Simulation summary

[PBEsol] Cu2ClF (space group P4/mmm) (remark: without LO-TO splitting): top zone-centre optical mode = 330 cm⁻¹
[r2SCAN] YNbO4 (space group Cmmm, #65): reciprocal of the direction-averaged inverse hole effective mass = 2.252 mₑ
[r2SCAN] VSn4S9Se (space group P3m1, #156), +2.4% (0001) biaxial strain: mean density of states in a window of roughly ±0.4 eV centred on E_F = 0.179 states/eV per atom, spin polarization near the Fermi level = 78.28 %, largest on-site spin moment = 1.486 μB
[PBEsol+D3(BJ)] SrGa2Se4 (space group Cccm, #66) (remark: doubtful): reciprocal of the direction-averaged inverse hole effective mass = 0.672 mₑ
[r2SCAN] SnSi3C2Ge2 (space group Pmm2, #25): a-axis length = 3.141 Å, b lattice parameter = 7.821 Å, lattice parameter c = 5.404 Å, ρ = 4.657 g/cm3, mean NN distance = 2.078 Å, shortest Ge–neighbor distance in the first coordination shell = 2.385 Å
[PET-MAD-S 1.6 (machine-learned potential)] B3As2Sb (space group Cm, #8): energy relative to the Imm2 ordering = 9.734 meV per atom
[MACE-MPA-0 (machine-learned potential)] InAl2BN4 (space group Cm, #8): formation energy from the elements = -0.71 eV per atom
[rVV10] K2ZnF2Cl2 (space group I4/mmm, #139): effective mass of electrons = 0.48 mₑ
[PET-MAD-S 1.6 (machine-learned potential)] calcio-olivine (Ca2SiO4), +2.4% (010) biaxial strain: strain-induced change in total energy = 7.688 meV per atom, half-trace of the in-plane stress tensor (compression negative) = 3.688 GPa
[WC] Si6O (space group P-31c, #163) (remark: doubtful: it includes the strain energy of another functional's geometry): formation energy from the elements = 0.08 eV per atom
[r2SCAN] FeSi-type RuSi (space group P213), at 6 GPa (remark: without LO-TO splitting): top zone-centre optical mode = 460 cm⁻¹
[r2SCAN] Cr2In (space group I4/mmm): mean density of states in a window of roughly ±0.2 eV centred on E_F = 0.776 states/eV per atom, mean Fermi speed = 3.425 10⁵ m/s
[optB88-vdW] CdHgSSe (space group P3m1), -2% biaxial strain in the (0001) plane: strain-induced change in total energy = 5.512 meV per atom, half-trace of the in-plane stress tensor (compression negative) = -1.541 GPa
[GLLB-SC] RbAgIn2Br8 (space group P-1, #2), P = 2 GPa: effective mass of electrons = 0.41 mₑ
[PBEsol] Fe4RhCo3 (space group P4/mmm), at 9 GPa: computed energy band gap = 0.00 eV
[BLYP] Sn7Si5 (space group P3m1, #156) (remark: doubtful: the k-mesh, or the interpolation on it, may be too coarse): mean density of states in a window of roughly ±0.4 eV centred on E_F = 0.174 states/eV per atom